According to HSE06//r2SCAN+rVV10, the reaction OH(surface) + HF(g) → F(surface) + H2O(g) on hydroxylated m-ZrO₂(001) [7.5 bridging OH nm⁻², 7.5 OH nm⁻² → F] (1.07 nm² cell) (remark: not checked against measurements) has an average reaction energy from zero to this coverage of -0.44 eV and a mean energy of reaction for raising the coverage from 5.6 per nm² to this value of -0.40 eV.
According to RPBE//r2SCAN+rVV10, the reaction H(surface) + 1/2 Cl2(g) → Cl(surface) + 1/2 H2(g) on Cl-substituted H/4H-SiC(000-1) (one H atop each outermost C, 12.2 H per nm² replaced) (0.98 nm² cell) (remark: r2SCAN+rVV10 missed its lab check on metals; a rebuilt layer, which a real surface needn't reach; on the hexagonally stacked one of this polytype's two terraces) has an average reaction energy from zero to this coverage of 0.26 eV.
At the HSE06//r2SCAN+rVV10 level, the reaction 1/2 Cl2(g) → Cl(surface) on Ge(111), with one Cl on each top Ge atom, after adsorbing 6.4 Cl per nm² (1.25 nm² cell) (remark: r2SCAN+rVV10 missed its lab check on metals; a rebuilt layer, which a real surface needn't reach) shows an average reaction energy from zero to this coverage of -0.95 eV and a mean energy of reaction for raising the coverage from 4.8 per nm² to this value of -1.15 eV.
At the r2SCAN+rVV10 level, the reaction HCl(g) → Cl(surface) + 1/2 H2(g) on Cl/Ru(10-10) with 17.4 Cl atoms nm⁻² adsorbed on the originally clean surface (0.92 nm² cell) (remark: this method missed its lab check; a rebuilt layer, which a real surface needn't reach; its electronic state is in doubt; r2SCAN+rVV10's magnetism here may be an artefact) shows an average reaction energy from zero to this coverage of -0.63 eV.
At the r2SCAN+rVV10 level, the reaction I(g) → I(surface) on I/Al(100) with 0.8 I atoms nm⁻² adsorbed on the originally clean surface (1.27 nm² cell) (remark: this method missed its lab check) shows an average reaction energy from zero to this coverage of -2.47 eV.
At the rev-vdW-DF2//r2SCAN+rVV10 level, the reaction 1/2 Br2(g) → Br(surface) on Br/Rh(111) with 1.3 Br atoms nm⁻² adsorbed on the originally clean surface (0.75 nm² cell) (remark: r2SCAN+rVV10 missed its lab check; its electronic state is in doubt; r2SCAN+rVV10's magnetism here may be an artefact) shows an average reaction energy from zero to this coverage of -2.15 eV.
At the rev-vdW-DF2//r2SCAN+rVV10 level, the reaction HCl(g) → Cl(surface) + 1/2 H2(g) on initially clean Si(111)-(2×2) adatom–rest-atom surface after adsorption of 5.2 Cl atoms per nm² (1.53 nm² cell) (remark: r2SCAN+rVV10 missed its lab check on metals; a rebuilt layer, which a real surface needn't reach) shows an average reaction energy from zero to this coverage of -1.68 eV.
At the RPBE//r2SCAN+rVV10 level, the reaction HF(g) → HF(surface, split or whole) on GaN(0001) (0.75 ML NH₂ and 0.25 ML NH₃ filling the Ga top sites) + 3.8 HF adsorbed per nm² (1.05 nm² cell) (remark: not checked against measurements; the polar slab has an unscreened field) shows an average reaction energy from zero to this coverage of -1.37 eV and a mean energy of reaction for raising the coverage from 1.9 per nm² to this value of -1.29 eV.